First-principles data

Fr2KH3 (I4/mmm, No. 139) | PET-MAD-S 1.6 (machine-learned potential) | E_f: -0.13 eV atom⁻¹
SnPbSeTe (Pmm2) | DFT-r2SCAN | mean atomic volume: 32.2 Å^3/atom
Na2GeBrCl3 (Amm2) | PET-OMat-S (machine-learned potential) | E_f: -1.48 eV atom⁻¹
PbVAsO6 (P312, No. 149) | r2SCAN+rVV10 | mean atomic volume: 12.6 Å^3/atom
EuSb2O4I (P4/mmm, No. 123) | LDA+U+SOC | largest on-site spin moment: 5.894 μB | largest orbital moment magnitude on any atom: 1.608 μB
ZrCu2Ga (P4/mmm, No. 123) | DFT-r2SCAN | mean atomic volume: 15.4 Å^3/atom
BaSrNi2Si2 (Imma) | DFT-HSE06 | mean atomic volume: 25.3 Å^3/atom
Ca2HfZrSbP3 (Pm) | PET-MAD-S 1.6 (machine-learned potential) | mean atomic volume: 22.7 Å^3/atom